Simulation summary

Compound, Space group, System, Method, Remark, Result, observed
magnesium cyanamide (MgCN2), P63/mmc, -, DD-RSH-CAM, -, computed maximum bandgap in the neighbourhood of the Fermi energy 6.665 eV; computed E_gap (HOMO-LUMO) 6.665 eV, -
KRb4F5, Immm, -, HSE06, -, computed maximum bandgap in the neighbourhood of the Fermi energy 7.721 eV; computed E_gap (HOMO-LUMO) 7.721 eV, -
Zn3HgSe2Te2, P3m1, -, HSE06, -, computed maximum bandgap in the neighbourhood of the Fermi energy 0.545 eV; computed E_gap (HOMO-LUMO) 0.545 eV, -
β-silicon nitride, P63/m, "Be_Si, 1/18 substitution", HSE06, -, computed maximum bandgap in the neighbourhood of the Fermi energy 4.340 eV; net spin magnetization integrated over the cell 2 Bohr magnetons; maximum local spin moment 0.503 Bohr magnetons, undoped Si3N4 (amorphous): band gap = 5.0 eV (approximate value)
SnPb7S6Se2, P2/m, "As_S (next to 4 Pb and 2 Sn), 1/12 substitution", HSE06, -, computed maximum bandgap in the neighbourhood of the Fermi energy 0.324 eV; computed E_gap (HOMO-LUMO) 0.000 eV, -
In4GaAl2As7, R3m, "neutral Ga-on-In antisite (site 4 of 4), 42-atom cell", r2SCAN+D4, -, computed maximum bandgap in the neighbourhood of the Fermi energy 0.394 eV; computed E_gap (HOMO-LUMO) 0.394 eV, -
ZrHfSSe3, P3m1, "Sb_S (next to 3 Zr), 1/6 substitution", HSE06+D3(BJ), doubtful, computed maximum bandgap in the neighbourhood of the Fermi energy 0.421 eV, -
Se2S, P1, "v_Se^0 (site 2 of 4), supercell size: 36 atoms", LDA, -, computed maximum bandgap in the neighbourhood of the Fermi energy 1.031 eV; computed E_gap (HOMO-LUMO) 1.031 eV, -
CsC, Pnma, "P_C (6-fold site), 1/16 substitution", r2SCANh, -, computed maximum bandgap in the neighbourhood of the Fermi energy 2.049 eV; computed E_gap (HOMO-LUMO) 1.092 eV; net spin magnetization integrated over the cell 1 Bohr magnetons; maximum local spin moment 0.264 Bohr magnetons, -
Hf2CaSrO6, Imm2, "H_i^0, supercell size: 30 atoms", HSE06, -, computed maximum bandgap in the neighbourhood of the Fermi energy 5.609 eV; computed E_gap (HOMO-LUMO) 0.000 eV, -
BiTaLi2O6, R3, -, HSE06, -, computed maximum bandgap in the neighbourhood of the Fermi energy 3.267 eV; computed E_gap (HOMO-LUMO) 3.267 eV, -
copper(II) molybdate-III, -, -, GAM, "not the ground state; doubtful: the moment doesn't fit the electron count, so bands are partly filled on this k-mesh", computed maximum bandgap in the neighbourhood of the Fermi energy 0.990 eV; computed E_gap (HOMO-LUMO) 0.000 eV, -
HgAg2SiSe2Te2, C2, "Se_Si^0, supercell size: 32 atoms", MN12-SX, -, computed maximum bandgap in the neighbourhood of the Fermi energy 0.938 eV; computed E_gap (HOMO-LUMO) 0.938 eV, -
RbTe, Pbam, "neutral Rb interstitial, 32-atom cell", PBEsol, "doubtful: the cell, or its vacuum, may be too small for this result", computed maximum bandgap in the neighbourhood of the Fermi energy 0.203 eV; computed E_gap (HOMO-LUMO) 0.000 eV, -
K2NiF4-type Ca2SiO4, I4/mmm, "W substituting for Ca, 1 in 10", vdW-DF2, -, computed maximum bandgap in the neighbourhood of the Fermi energy 2.540 eV; computed E_gap (HOMO-LUMO) 0.000 eV, -
Zn6S5Te, R3, "v_Zn^0 (site 1 of 4), supercell size: 24 atoms", r2SCAN, "doubtful: the moment doesn't fit the electron count, so bands are partly filled on this k-mesh", computed maximum bandgap in the neighbourhood of the Fermi energy 1.951 eV; computed E_gap (HOMO-LUMO) 0.000 eV, -